Computed values

r²SCAN with HSE06 band edges predicts that a substitutional Sr impurity at the Pb site in ordered PbZr0.5Ti0.5O3 (R3m, no. 160) (on the 3a site with 9 O neighbours at a mean 2.77 Å, in the growth that favours it most, with chemical potentials relative to the elements of -5.91 eV for Sr and -1.39 eV for Pb) (remark: a lower state may be missing; not checked against measurements) has an E_form at the VBM (q = 0) of 0.16 eV and a defect formation energy E^f for a mid-gap Fermi level of 0.16 eV.